Calculated properties

| Crystal | Symmetry | Functional | Bulk modulus [GPa] | measured |
|---|---|---|---|---|
| ZrHf$_2$Pb$_3$O$_9$ | P3m1, No. 156 | PBEsol | 137 | - |
| Cu$_3$YP | I4mm, No. 107 | HSE06 | 109 | - |
| AlMg$_3$Ba$_2$ | R-3m, No. 166 | HSEsol | 27 | - |
| Ca2Co4B4ON | Cmmm | PBEsol | 199 | - |
| GaCu$_2$ScO$_4$ | P-3m1, No. 164 | PET-OMat-S (machine-learned potential) | 139 | - |
| SnSrTeO$_6$ | P312, No. 149 | PET-OMAD-S (machine-learned potential) | 90 | - |
| CoSnSb | F-43m | PBEsol | 108 | - |
| AgGeSiP$_3$ | Cm, No. 8 | PBEsol | 86 | - |
| SnPb$_5$Te$_6$ | C2/m, No. 12 | GFN1-xTB (tight binding) | 98 | - |
| TiAg2 | P6/mmm | LDA | 147 | - |
| KGeH$_3$ | P2$_1$/m, No. 11 | SG4 | 12 | - |
| Pt$_4$Nb$_3$Ta$_5$ | I4mm, No. 107 | PET-OMat-S (machine-learned potential) | 201 | - |
| Ag$_8$La$_2$SrBa | Immm, No. 71 | PBEsol | 47 | - |
| Ra$_4$TeSeF$_4$ | Cmmm, No. 65 | PBEsol | 41 | - |
| TaAsS | P21/c | PBEsol | 87 | - |
| PdNiV$_8$ | Cmmm, No. 65 | PBEsol | 206 | - |
| Ag$_3$Ir$_2$ | R-3m, No. 166 | PBEsol | 207 | - |
| ZnMgGeSiP$_4$ | I-4, No. 82 | SevenNet-l3i5 (machine-learned potential) | 70 | - |
| BTaO$_4$ | F-43m, No. 216 | LDA+U | 148 | - |
| Ga$_2$CoMn$_3$W$_2$ | I4mm, No. 107 | PBEsol | 249 | - |
| HfGeO4 | C2/m | PBEsol | 150 | HfGeO4 (I41/a): bulk modulus = 242 GPa |
| MoPd6Al | P4/mmm | PBEsol | 212 | - |
| Mg4Pt2SnGe | P-6m2 | PET-MAD-S 1.6 (machine-learned potential) | 89 | - |
| Zn$_3$Cd$_2$S$_4$Se | I-4m2, No. 119 | PBEsol | 69 | - |
| Y4BiAsO4 | Cmmm | HSE06 | 79 | - |
| RhVGe | F-43m, No. 216 | PBEsol | 188 | - |
| AlSc$_4$YN$_6$ | Pmmm, No. 47 | PBEsol | 206 | - |
| GaCo$_2$Ge | Fm-3m, No. 225 | HSE06 | 161 | - |
| Ba4SeTe3 | Cmmm | PET-MAD-S 1.6 (machine-learned potential) | 32 | - |
| RuGe | Pm-3m, No. 221 | PET-OMAD-S (machine-learned potential) | 218 | - |
| TiRhPtAu | Pmmm | PET-OMAD-S (machine-learned potential) | 222 | - |
| CSi$_7$ | Pmm2, No. 25 | r2SCAN | 110 | - |